Computed values

| formula | symmetry | case | method | remark | result | expt. |
|---|---|---|---|---|---|---|
| VNi<sub>5</sub> | Cmmm, orthorhombic | - | PBEsol | - | formation energy -0.18 eV per atom | - |
| MgZr<sub>2</sub>In | P4/mmm, tetragonal | - | r2SCAN | - | lattice constant a 4.422 Å; lattice constant c 4.466 Å | - |
| LaTlI | - | Sr on the La site (SrLa) in a sheet, substituted fraction x = 1/8 | r2SCAN | doubtful | work function 4.29 eV | - |
| Sc5Ir4Pd | P4/mmm | - | r2SCAN-L | - | calculated band gap 0.00 eV | - |
| MnAl<sub>3</sub> | Fmmm, orthorhombic | - | optB86b-vdW | - | calculated band gap 0.00 eV | MnAl3 (phase not stated): band gap 0 eV (metallic, no gap) |
| Hf<sub>5</sub>Si<sub>3</sub> | P6<sub>3</sub>/mcm, hexagonal | In on the Hf site (InHf) (15-fold site), substituted fraction x = 1/20 | rev-vdW-DF2 | doubtful: it includes the strain energy of another functional's geometry | substitution energy 2.17 eV | - |
| MgCdSi2P4 | I-4 | Ge substituting for Si (site 1 of 2), 1 in 8 | r2SCAN | - | lattice constant a 5.706 Å; lattice constant c 10.39 Å; mean distance from the doped site to its 4 nearest neighbours 2.327 Å; change in volume per atom 0.698 % | - |
| strontium orthogermanate | Fddd, orthorhombic | - | HSE06 | - | volume 16.1 Å³ per atom | - |
| tungsten tetraboride | P6<sub>3</sub>/mmc, hexagonal | neutral B interstitial (B<sub>i</sub>), W-rich case, periodic cell with 40 atoms | SevenNet-0 (machine-learned potential) | - | formation energy 2.17 eV | - |
| vanadium metal | - | (0001) slab, ca. 11 Å thick | vdW-DF2 | - | density of states within about 0.2 eV of the Fermi level 1.510 states/eV per atom | - |
| Co<sub>7</sub>CuAg<sub>2</sub> | Amm2, orthorhombic | - | optPBE-vdW | - | density of states within about 0.4 eV of the Fermi level 1.022 states/eV per atom; spin polarisation near the Fermi level -65.05 %; largest spin moment on one atom 1.706 μB | - |
| ScPt2Sn | P63/mmc | Zn substituting for Sn, 1 in 8 | HISS | - | density of states within about 0.4 eV of the Fermi level 0.343 states/eV per atom | - |